Calculated properties

DD-PBE0 predicts that a-Ga2O3 + 1 H2O (incorporated molecularly or as 2 OH) (at a site beside a void where it rests at charge 0 as a whole molecule, with O bonded to Ga at 2.20 Å, Fermi level at the conduction band minimum, against water vapour) (remark: a learned potential made the glass; not checked against measurements, and a related check on crystals missed; without dispersion; one site in one model) has a formation energy (charge 0) of -0.06 eV. RPBE//rev-vdW-DF2 predicts that AlH(EtCp) adsorbed on Al/Co-terminated CoAl(110) (remark: the same calculation in rev-vdW-DF2 missed its lab check; some starts fell apart, so it may be short-lived) has a formation energy (against Al(s), CH4(g) and H2(g)) of 7.37 eV. RPBE//rev-vdW-DF2 predicts that TiH(NH) on the mixed nitrogen/titanium-terminated TiN (100) surface (remark: the same calculation in rev-vdW-DF2 missed its lab check) has a formation energy (against Ti(s), NH3(g) and H2(g)) of 0.40 eV. rev-vdW-DF2 predicts that the AlF2 adsorbate on Pt(111) (remark: this method missed its lab check) has a formation energy (against Al(s), HF(g) and H2(g)) of -4.33 eV. r2SCAN gives F at an interstitial site in a-InGaZnO4 (fluoride when the charge is -1, F bridging Zn, Zn and In at 2.02, 2.06 and 2.31 Å respectively, Fermi level at the CB minimum, μ_F taken from ½F2) (remark: a learned potential made the glass; not checked against measurements; one site in one model) a formation energy (charge -1) of -2.99 eV. optB88-vdW//rev-vdW-DF2 predicts that the CH3CCHC adsorbate on Rh(111) (remark: the same calculation in rev-vdW-DF2 missed its lab check) has a formation energy (against CH4(g) and H2(g)) of 3.65 eV. r2SCAN+rVV10//rev-vdW-DF2 gives MoF2 adsorbed on Mo(110) precovered with 8.0 N per nm² (1.12 nm² cell) (remark: the same calculation in rev-vdW-DF2 missed its lab check on clean surfaces; the surface itself rearranges) a formation energy (against Mo(s), HF(g) and H2(g)) of -1.95 eV and a change in adsorption energy from the clean surface (positive if weaker) of 0.18 eV. rev-vdW-DF2 predicts that CCC adsorbed on Al-terminated θ-CuAl2(001) (remark: this method missed its lab check; the surface itself rearranges) has a formation energy (against CH4(g) and H2(g)) of 5.52 eV. RPBE//rev-vdW-DF2 gives adsorbed Si atom on Si-precovered Ru(0001), precoverage 15.7 × 10¹⁴ cm⁻² (surface cell area 1.02 nm²) (remark: the same calculation in rev-vdW-DF2 missed its lab check on clean surfaces; the layer is metastable) a formation energy (against SiH4(g) and H2(g)) of -0.24 eV and a change in adsorption energy from the clean surface (positive if weaker) of 0.61 eV. HSE06 gives a substitutional fluorine impurity (F_O) in amorphous In-Ga-Zn-O of composition In:Ga:Zn = 2:1:3 (at an O site originally bonded to In at 2.05 Å, Zn at 2.16 Å, In at 2.28 Å, In at 2.29 Å, Fermi level at the conduction band minimum, against ½F2 and ½O2) (remark: a learned potential made the glass; not checked against measurements; one site in one model; the ion has left its site, so it's more like an interstitial near a neutral vacancy; in a larger cell the conduction band may take its electrons) a formation energy (charge -1) of 1.25 eV. r2SCAN+rVV10//rev-vdW-DF2 predicts that CH3N adsorbed on Ir(111) (remark: the same calculation in rev-vdW-DF2 missed its lab check) has a formation energy (against CH4(g), NH3(g) and H2(g)) of 0.41 eV. rev-vdW-DF2 gives Ir(cyclo[CCHCHCHCH])(C2H4)2 adsorbed on Si-terminated IrSi(011) (axes b < a < c) (remark: this method missed its lab check) a formation energy (against Ir(s), CH4(g) and H2(g)) of 8.56 eV. HSE06 (relaxed in HSE06) gives Cl at an interstitial site in a-In2O3 (where at charge -1 it settles as chloride, Cl forming 2.56 Å and 2.97 Å bonds to In, Fermi level at the bottom of the conduction band, ½Cl2 as the reference state) (remark: a learned potential made the glass; not checked against measurements; one site in one model) a formation energy (charge -1) of -0.34 eV. r2SCAN gives a substitutional chlorine impurity (Cl_O) in an amorphous oxide of Ga and Zn in the atomic ratio 5:1 (site: O, original coordination: 3 Ga (1.83, 1.84, 1.92 Å), Fermi level: CBM, reference states: ½Cl2 and ½O2) (remark: a learned potential made the glass; not checked against measurements; one site in one model) a formation energy (charge +1) of 3.47 eV. HSE06 gives oxygen vacancy in amorphous Ga–Zn–O (Ga:Zn = 1:2) (averaged over 4 sites whose O site has 2 Ga and 1 Zn neighbours, Fermi energy at the CBM, μ taken from ½O2) (remark: a learned potential made the glass; not checked against measurements) a formation energy (charge 0) of 3.83 eV. optB88-vdW//rev-vdW-DF2 gives O atom adsorbed on PtSi(011), Si-terminated, in the setting with b < a < c (remark: the same calculation in rev-vdW-DF2 missed its lab check; the surface itself rearranges) a formation energy (against H2O(g) and H2(g)) of -0.56 eV. HSE06 gives substitutional titanium (Ti_Hf) near the interface in an amorphous HfO2-on-SiO2 stack, both layers amorphous (0.4 Å into the amorphous HfO2 from interface 2, at a site bonded to 7 O, Fermi level at the VBM of amorphous HfO2, against hcp Ti and hcp Hf) (remark: one site in one model; includes a wider rearrangement of the stack; not converged with the cell's size; a hybrid's energy for a metal is a doubtful reference; not checked against measurements) a formation energy (charge -3) of 14.08 eV and a formation energy (charge -4) of 19.28 eV. HISS gives near-interface V_N, Si3N4 on the polar faces of GaN (5.3 Å into amorphous Si3N4 from interface 2 (N face, (000-1), of GaN), site bonded to 3 Si, EF at the GaN VBM, relative to N2 molecules) (remark: one site in one model; includes a wider rearrangement of the stack; not converged with the cell's size; not checked against measurements) a formation energy (charge +3) of -3.21 eV. r2SCAN gives H_i near the SiO2/4H-SiC interface on the polar c-plane faces (1.1 Å into the amorphous SiO2 from interface 2, the C face, (000-1), of 4H-SiC against SiO2, bonded to 1 O at charge +1, bonded to 1 O at charge -1, Fermi level at the VBM of 4H-SiC, against H2 molecules) (remark: one site in one model; probably a metastable form; the H stays a proton, with its electrons on the stack's own atoms; its depth differs with its charge; not checked against measurements) a formation energy (charge -1) of 0.27 eV. DD-PBE0 predicts that N on O's site in amorphous In-Ga-Zn oxide (In:Ga:Zn = 4:2:3) (at an O site originally bonded to Ga at 1.82 Å, Zn at 1.97 Å, Zn at 2.02 Å, In at 2.26 Å, Fermi level at the conduction band minimum, against ½N2 and ½O2) (remark: a learned potential made the glass; not checked against measurements, and a related check on crystals missed; a single hole may be bound too weakly; one site in one model) has a formation energy (charge 0) of 5.17 eV. HSE06 (relaxed in HSE06) predicts that F on O's site in amorphous In-Ga-Zn oxide (In:Ga:Zn = 2:1:1) (at an O site originally bonded to Ga at 1.79 Å, Zn at 1.93 Å, In at 2.08 Å, Fermi level at the conduction band minimum, against ½F2 and ½O2) (remark: a learned potential made the glass; not checked against measurements; one site in one model) has a formation energy (charge +1) of -0.99 eV and a formation energy (charge -1) of 1.53 eV. DD-PBE0 predicts that interstitial O in a non-crystalline In-Ga-Zn mixed oxide (In:Ga:Zn = 3:2:1 by moles of metal) (at a site where it rests at charge 0 as a peroxide ion, with O bonded to Ga at 1.91 Å, In at 2.16 Å, and O bonded to Zn at 1.98 Å, Ga at 2.01 Å, Fermi level at the conduction band minimum, against ½O2) (remark: a learned potential made the glass; not checked against measurements, and a related check on crystals missed; one site in one model) has a formation energy (charge 0) of 0.79 eV and a formation energy (charge -2) of -1.69 eV. optB88-vdW//rev-vdW-DF2 predicts that SiHOH adsorbed at the Ru/Si-terminated (110) face of CsCl-type RuSi (remark: the same calculation in rev-vdW-DF2 missed its lab check) has a formation energy (against H2O(g), SiH4(g) and H2(g)) of -1.56 eV. rev-vdW-DF2 predicts that MoO2(HCl)(NH2)Cl adsorbed on Mo/N-terminated β-Mo2N(001) (remark: this method missed its lab check; some starts fell apart, so it may be short-lived) has a formation energy (against Mo(s), HCl(g), NH3(g), H2O(g) and H2(g)) of -5.81 eV.